First-principles data

r2SCAN meta-GGA gives the (011) facet of triclinic TcTi$_{7}$Ca$_{8}$O$_{24}$ [P$\bar{1}$] a γ$_{surf}$ of 1.29 J m⁻².
r2SCAN meta-GGA predicts that Fe6Ni16Si7 [Fm-3m] has a largest atomic magnetic moment of 3.29 μB, a saturation magnetic polarisation J$_{s}$ of 0.80 T, a modulus of the electron spin polarization P(E$_{F}$) of 13 % and an energy of the lowest non-ferromagnetic order relative to the ferromagnetic state of 14 meV per magnetic atom.
r2SCAN meta-GGA predicts that trigonal V$_{2}$LiCS$_{2}$ [P$\bar{3}$m1] has a modulus of rigidity (G) of 80 GPa and a tensile modulus of 195 GPa.
r2SCAN meta-GGA predicts that the (100) facet of orthorhombic lead aluminate (PbAl$_{2}$O$_{4}$) [Ama2] has an ionisation energy of 5.90 eV.
r2SCAN meta-GGA predicts that the (110) facet of tetragonal Pd$_{9}$La$_{8}$Se$_{12}$ [I$\bar{4}$2d] (remark: perhaps lowered by a distortion) has a γ$_{surf}$ of 0.76 J m⁻².
r2SCAN meta-GGA gives the (001) facet of orthorhombic Pt$_{2}$NiMo$_{3}$ [Pmmn] (spin polarisation off) a γ$_{surf}$ of 2.36 J m⁻².
r²SCAN+rVV10 predicts that tetragonal TaInF$_{8}$ [P4/m] has a calculated bandgap energy of 4.73 eV.
HSE06 hybrid DFT gives cubic RhPSe [P2$_{1}$3] a calculated lowest direct bandgap of 2.13 eV and a calculated energy gap including spin-orbit interaction of 1.82 eV.
r2SCAN meta-GGA predicts that Sr4Zr4O11 [Pm] has a volume per atom of 14.7 Å^3/atom.
r2SCAN meta-GGA gives cubic Ni$_{3}$Pr$_{3}$Sb$_{4}$ [I$\bar{4}$3d] (remark: 4f moments left out) a magnetic moment per atom of 0.00 μB per atom.
r²SCAN+rVV10 gives the (211) facet of tetragonal silver perrhenate (AgReO$_{4}$) [I4$_{1}$/a] a γ$_{surf}$ of 0.52 J m⁻².
r²SCAN+rVV10 predicts that rhombohedral SnAl$_{2}$NaP$_{3}$ [R3m] has a modulus of rigidity (G) of 28 GPa and a tensile modulus of 72 GPa.
r2SCAN meta-GGA gives monoclinic In$_{4}$Ag$_{3}$O$_{8}$ [P2/m] a calculated density of 6.51 g/cm³, a signed distance to the hull of all other phases (positive above) of 109 meV atom⁻¹ and an electronic density of states at the Fermi level N(E$_{F}$) of 0.45 per eV per atom.
HSE06 hybrid DFT predicts that tetragonal calcium metaborate (CaB$_{2}$O$_{4}$) [I$\bar{4}$] has a magnetic moment per atom of 0.00 μB per atom.
HSE06 hybrid DFT gives Ca2LaGa3ZrSi2O14 [C2] a calculated lowest direct bandgap of 5.98 eV, a calculated density of 4.52 g/cm³ and a signed distance to the hull of all other phases (positive above) of 18 meV atom⁻¹.
r2SCAN meta-GGA gives the (110) facet of cubic Rh$_{2}$ZrY [Fm$\bar{3}$m] a γ$_{surf}$ of 1.23 J m⁻².
r2SCAN meta-GGA gives Mg3ZnO4 [Cmmm] a ΔE$_{f}$ of -2.62 eV/atom.
r2SCAN meta-GGA predicts that Sc2Zr3In10Sn5 [F222] has a magnetic moment per atom of 0.00 μB per atom.
r2SCAN meta-GGA predicts that the (211) surface of Co24Al5 [I-43m] has a γ$_{surf}$ of 2.30 J m⁻².
r²SCAN+rVV10 gives hexagonal Bi$_{4}$Sn$_{2}$Ti$_{12}$KSb$_{8}$ [P6/mmm] a calculated density of 6.79 g/cm³, a signed distance to the hull of all other phases (positive above) of 46 meV atom⁻¹, a cohesive energy of 4.13 eV/atom and an electronic density of states at the Fermi level N(E$_{F}$) of 0.55 per eV per atom.
r2SCAN meta-GGA gives the (110) facet of cubic Os$_{2}$Ti$_{4}$O [Fd$\bar{3}$m] a γ$_{surf}$ of 2.32 J m⁻².
r²SCAN+rVV10 gives the (11$\bar{2}$0) facet of hexagonal HgXe$_{35}$ [P$\bar{6}$m2] an ionisation energy of 6.66 eV.
r²SCAN+rVV10 predicts that the (121) facet of orthorhombic Mo$_{4}$N$_{3}$ [Imm2] has a γ$_{surf}$ of 2.89 J m⁻².
G0W0@r²SCAN (with r²SCAN's spin-orbit coupling added) gives BiSbO2S [P21/m] a calculated smallest direct gap from G0W0 with spin-orbit coupling of 2.01 eV and a calculated energy of the minimum direct gap above E$_{g}$ in G₀W₀ with SO coupling of 0.00 eV.
RPBE gives the (001) surface of SrTh3CN3 [I4/mmm] a RPBE-calculated hydrogen adsorption energy ΔE_H* of -0.69 eV.
r²SCAN+rVV10 predicts that W6OBr3Cl7 [R32] has a volume per atom of 24.6 Å^3/atom.
r2SCAN meta-GGA gives YCu3Au2 [R3m] a calculated density of 11.72 g/cm³, a signed distance to the hull of all other phases (positive above) of 48 meV atom⁻¹, a cohesive energy of 4.19 eV/atom and an electronic density of states at the Fermi level N(E$_{F}$) of 0.45 per eV per atom.
r2SCAN meta-GGA gives tetragonal GaCu$_{6}$Ge [P4/mmm] a modulus of rigidity (G) of 52 GPa and a tensile modulus of 138 GPa.
HSE06 hybrid DFT predicts that rhombohedral OsCeRa$_{2}$O$_{6}$ [R$\bar{3}$m] has a calculated lowest direct bandgap of 1.24 eV.
r2SCAN meta-GGA gives tetragonal Pa$_{3}$BaN$_{3}$Te [P4/nmm] a calculated bandgap energy of 0.00 eV.
HSE06 hybrid DFT predicts that Y3ScO6 [R-3] has a calculated bandgap energy of 6.23 eV.
r2SCAN meta-GGA predicts that trigonal Zr$_{30}$CoIn$_{4}$CBi$_{18}$ [P31m] has a largest atomic magnetic moment of 0.74 μB, a saturation magnetic polarisation J$_{s}$ of 0.00 T, a modulus of the electron spin polarization P(E$_{F}$) of 0.00 % and an energy of the lowest non-ferromagnetic order relative to the ferromagnetic state of -5.2 meV per magnetic atom.